r²SCAN run on amorphous Ga-Zn-O with Ga:Zn = 5:1, O atom (bonded to 2 Ga and 2 Zn; 3.28 Å from the defect) at an O vacancy holding one H (charge +1; as H on metal; the missing O was bonded to 3 Ga; nearest metals Ga at 1.8 Å, Ga at 2.3 Å, Ga at 3.1 Å, Zn at 3.1 Å and Ga at 3.5 Å) (remark: not checked against measurements; a learned potential made the glass; without the cell's charged background, about 0.2 eV higher per unit of positive charge; with the core hole its sign may differ) finished: ΔEB(O 1s, initial state) with respect to the pristine-film O average = 0.36 eV, initial-state O 1s core-level shift (CLS) from the same atom's binding energy in the pristine structure = 0.24 eV
LAK on r2SCAN geometries run on Ce-doped MgZnO2 (Pmc2₁), 6.25% Ce_Mg, 1.3×10²¹ cm⁻³, non-SOC calculation, ordered alloy host at its undoped r2SCAN lattice constants, periodic neutral impurity array (remark: not checked against measurements; one dopant per cell can't show mixed charge states) finished: free-electron count per dopant = 1
r2SCAN ΔSCF run on amorphous In-Ga-Zn oxide (In:Ga:Zn = 5:1:3), In atom (neighbours O at 2.12, 2.18, 2.21, 2.25 and 2.26 Å; H at 1.95 Å; nearest metal In at 3.10 Å; 1.95 Å from the defect) at an O vacancy holding one H (charge +1; as H on metal; the missing O was bonded to 4 In; nearest metals In at 2.0 Å, In at 2.0 Å, In at 2.3 Å, In at 3.6 Å and In at 3.6 Å) (remark: not checked against measurements; a learned potential made the glass; without the cell's charged background, about 0.2 eV higher per unit of positive charge) finished: In 3d BE shift vs. mean In BE of the defect-free film = 0.24 eV
r2SCAN+rVV10 run on diamond(100)-(2×1), with one H on each dimer atom, etch step (*C)2(*CH)CH + HF(g) → (*C)(*CH)CHF + *CH (HF breaking the C-C back bond), 1.01 nm² cell (remark: this method missed its lab check on barriers) finished: reaction barrier measured from the adsorbed initial state = 4.37 eV, transition-state energy relative to the separated reactants = 4.23 eV, energy barrier for the reverse reaction = 0.90 eV, overall forward barrier (maximum energy rise between any two states in reaction order) = 4.37 eV
ωB97M-V//r2SCAN+rVV10 run on TaCl5 on F-functionalized α-cristobalite SiO2(101) (4.9 F per nm²), coverage 0.61 × 10¹⁴ cm⁻², molecular state (remark: not checked against measurements) finished: Ead (negative values indicate attraction to the surface) = -0.61 eV
LAK on r2SCAN geometries run on amorphous oxide with a metal composition of In:Ga:Zn = 2:3:1, H atom (of a hydroxyl; nearest O at 0.983 and 1.86 Å; its O has Ga at 1.88 Å (which has 4 O), In at 2.17 Å (5 O)) at an O vacancy holding two H (charge +2; as one H on metal and a hydroxyl; the missing O was bonded to 1 In and 2 Ga; nearest metals Ga at 1.9 Å, In at 1.9 Å, Ga at 3.1 Å, Ga at 3.2 Å and Ga at 3.6 Å) (remark: such values missed their lab check, which had only other elements; a learned potential made the glass; includes a lasting rearrangement of the glass) finished: ²H quadrupolar coupling constant (C_Q) = 0.238 MHz, quadrupolar asymmetry = 0.13
HSE06 ΔSCF on r2SCAN+rVV10 geometries run on bare AlN(10-10), N atom (in C6H18N3Ti; bonded to 2 C and Ti, and to Al of the surface; one of 2 alike) of the adsorbed product of the step Ti(NMe2)4 → Ti(NMe2)3* + NMe2*, coverage 1.08 per nm² (remark: its lab check passed, but had no case like this; the product may have lower forms) finished: N 1s core-level binding energy (CLBE, from the surface's pre-adsorption vacuum level, aligned to one measured peak) = 403.53 eV, nitrogen 1s core-electron binding energy shift (ΔCEBE) from the same level in the substrate = 2.41 eV
ωB97M-V/C-PCM//B3LYP-D4 run on aqueous-phase Ge-O bond scission by H3PO4 in the SiGe oxide model cluster Ge(OH)3-OSiH3, 1 explicit waters beyond the reactants, c(etchant) = 1 mol/L, associative (remark: this method missed its lab check) finished: relative Gibbs energy of the post-reaction complex (25 °C, separated reactants as zero) = 19.7 kJ mol⁻¹
ωB97X-D3(BJ) run on gas-phase protonolysis TS for WO(CH3O)2F2 + CH3OH → WO(CH3O)3F + HF, on the singlet surface finished: imaginary frequency ν‡ (absolute value) = 457 cm^-1, Hirshfeld group charge Q of the atoms originating from the first reactant = -0.08 e
LDA + Kubo-Greenwood on PBEsol geometries run on Al3Ti in I4/mmm, #139, random substitution of aluminum by titanium, D0_22, concentration 6.2/100 of all sites, i.e. 8% of the Al sublattice, initialized ferromagnetically, frozen ions, orientationally averaged (remark: relaxed without spin) finished: spin-up residual resistivity (spin parallel to the initial moments) = 280 uOhm cm, ρ0↓ (↓ = spin antiparallel to the starting moments) = 280 uOhm cm
GGA-PBEsol run on hydroxylated monoclinic HfO2(-111) with terminal and bridging OH densities of 2.3 and 2.3 nm⁻² respectively, band of the bend of OH bonded to Al and Hf (the higher in wavenumber of 2 such; one mode per cell) at the reacting site after the step O-H* + AlEt3 → O-AlEt2* + C2H6, supercell cross-section 1.3 nm² (remark: not checked against measurements; the product may have lower forms) finished: surface-normal component of the infrared intensity per cell = 49 km/mol
ωB97M-V//ωB97X-D3(BJ) run on gaseous MoCl(NCMe), name: (acetonitrile)chloromolybdenum (remark: a ground state's spin is unsure) finished: energy change on anion relaxation after vertical electron attachment (with structural rearrangement) = -1.15 eV
r²SCAN run on anatase TiO2 in I41/amd, interstitial He, in the lowest form on its migration path (remark: not checked against measurements) finished: lowest principal elastic dipole moment at charge 0 (positive sign: defect expands the lattice) = 0.2 eV, middle principal value of the elastic dipole tensor Pij at q = 0 (positive = expands the crystal) = 3.3 eV, largest principal value of the elastic dipole tensor in charge state 0 (positive for lattice expansion) = 4.6 eV
ωB97X-D3(BJ) run on transition state of the gas-phase ligand exchange SiH2(CH3)(N(CH3)2) + SiH4 → SiH3N(CH3)2 + SiH3CH3, on the singlet surface finished: r(Si–C) for the bond being broken = 2.14 Å, MBO(Si–C) for the breaking bond = 0.56, r(Si–H) for the bond being broken = 1.66 Å, MBO(Si–H) for the breaking bond = 0.43, incipient Si–H bond distance = 1.67 Å, Mayer bond order (MBO) of the Si–H bond being formed = 0.41
r²SCAN run on amorphous In-Ga oxide (In:Ga = 1:1), O atom (bonded to 1 In and 2 Ga; 3.00 Å from the defect) at interstitial H (charge -1; as H on metal; nearest metals Ga at 1.7 Å, In at 1.9 Å, Ga at 2.9 Å, Ga at 3.0 Å and In at 3.5 Å) (remark: such values missed their lab check; a learned potential made the glass; usually not the lowest form at this charge) finished: NQCC C_Q for ¹⁷O = 5.21 MHz, quadrupolar asymmetry = 0.42
TASK on r2SCAN geometries run on bulk InP (F-43m) in which 3.12% of the indium sites are occupied by manganese (impurity density 6.1×10²⁰ cm⁻³), neutral-dopant supercell, cell held at the pristine r2SCAN+rVV10 lattice, point symmetry -43m at the site, spin-orbit coupling omitted (remark: not checked against measurements) finished: mag. moment/dopant = 4.01 μ_B, magnetic moment of the manganese atom = 4.24 μ_B, magnetic moment on the atoms neighboring Mn = -0.28 μ_B